crystal; system; method; remark; log10 θ_mol,eq (fractional, non-reactive) at 250 °C
bare W(110); "bis(ethylcyclopentadienyl)ruthenium adsorbed on a full inhibitor layer of pyridine (bound by pyridine → C5H4N* + ½ H2; 4.7 per nm²), less one molecule per cell,, 1.48 nm² cell, gas at 10 Pa"; transition-state theory on r2SCAN+rVV10; "not checked against measurements; with estimated vibrations"; -2.7
clean Cu(111); "methoxo(methyl)bis(methylcyclopentadienyl)hafnium adsorbed on a full inhibitor layer of butylphosphonic acid (bound by BuPO3H2 → PC4H10O3* + ½ H2; 5.4 per nm²), surface cell area 1.48 nm², p = 10 Pa"; transition-state theory on optB88-vdW//r2SCAN+rVV10; "not checked against measurements; with estimated vibrations"; -8.4
bare Ru(0001); "(cyclopentadienyl)tris(dimethylamido)hafnium adsorbed on a full inhibitor layer of benzenethiol (bound by PhSH → C6H5* + S* + ½ H2; 1.9 per nm²), less one molecule per cell,, 1.57 nm² cell, gas at 10 Pa"; transition-state theory on rev-vdW-DF2//r2SCAN+rVV10; "not checked against measurements; with estimated vibrations"; -1.2
clean Mo(110); "tricarbonyl(cycloheptatriene)molybdenum adsorbed on a full inhibitor layer of (dimethylamino)trimethylsilane (bound by SiMe3(NMe2) → SiC5H14N* + ½ H2; 2.0 per nm²), surface cell area 1.54 nm², p = 10 Pa"; transition-state theory on rev-vdW-DF2//r2SCAN+rVV10; "not checked against measurements; it binds more strongly between the inhibitors; with estimated vibrations"; -10.1
methylated a-SiO2 (SiOCH model) with 2.8 Si-CH3 and 1.4 OH per nm²; "RuO4 adsorbed on a full inhibitor layer of HCOOH (bound by HCOOH + OH* → CHO2* + H2O; 1.4 per nm²), less one molecule per cell,, surface cell area 1.45 nm², p = 10 Pa"; transition-state theory on r2SCAN+rVV10; "not checked against measurements; one patch of a glass that a learned potential made; the slab may have a lower form; with estimated vibrations"; -6.7
a-Si3N4 surface bearing 4.3 NH2 groups and 4.3 NH groups per nm²; "HfCl4 adsorbed on a full inhibitor layer of butyltrihydroxysilane (bound by Si(nBu)(OH)3 + NH2* → SiC4H11O3* + NH3; 3.4 per nm²), less one molecule per cell,, surface cell area 1.16 nm², p = 10 Pa"; transition-state theory on optB88-vdW//r2SCAN+rVV10; "not checked against measurements; one patch of a glass that a learned potential made; the reference layer relaxed to a lower form; the slab has a lower form; with estimated vibrations"; 0.0
amorphous HfO2 with 6.7 OH per 100 Å² of surface; "tetrakis(tert-butoxo)hafnium adsorbed on a full inhibitor layer of bis(dimethylamino)dimethylsilane (bound by SiMe2(NMe2)2 + H* → SiC4H12N* + C2H7N; 1.7 per nm²), less one molecule per cell,, surface cell area 1.19 nm², p = 10 Pa"; transition-state theory on r2SCAN+rVV10; "not checked against measurements; crowded by its periodic images; one patch of a glass that a learned potential made; with estimated vibrations"; -4.1
amorphous Al2O3 with 7.2 OH per 100 Å² of surface; tricarbonyl(cycloheptatriene)molybdenum adsorbed, surface cell area 1.11 nm², p = 10 Pa; transition-state theory on rev-vdW-DF2//r2SCAN+rVV10; "not checked against measurements; one patch of a glass that a learned potential made; the slab has a lower form"; -6.3
TiN(100) (clean surface); "RuO4 adsorbed on a full inhibitor layer of butanethiol (bound by BuSH → C4H9S* + ½ H2; 5.6 per nm²), surface cell area 1.78 nm², p = 10 Pa"; transition-state theory on optB88-vdW//r2SCAN+rVV10; "not checked against measurements; the reference layer relaxed to a lower form; with estimated vibrations"; -6.3
clean Rh(111); H2 adsorbed, surface cell area 0.99 nm², p = 10 Pa; transition-state theory on r2SCAN+rVV10; "r2SCAN+rVV10's magnetism here may be an artefact; the adsorbed molecule has a nearly broken bond"; -3.1
amorphous Ta2O5 with 4.7 OH per nm²; bis(ethylbenzene)molybdenum adsorbed, 1.27 nm² cell, gas at 10 Pa; transition-state theory on optB88-vdW//r2SCAN+rVV10; "not checked against measurements; crowded by its periodic images; one patch of a glass that a learned potential made; the slab has a lower form"; -0.5
amorphous TiO2 with 4.1 OH per 100 Å² of surface; "tricarbonyl(trimethylenemethane)ruthenium adsorbed on a full inhibitor layer of butylphosphonic acid (bound by BuPO3H2 + OH* → PC4H10O3* + H2O; 3.4 per nm²), less one molecule per cell,, surface cell area 1.46 nm², p = 10 Pa"; transition-state theory on HSE06-D3(BJ)//r2SCAN+rVV10; "not checked against measurements; a better pose may have been missed; one patch of a glass that a learned potential made; the reference layer relaxed to a lower form; with estimated vibrations"; -9.1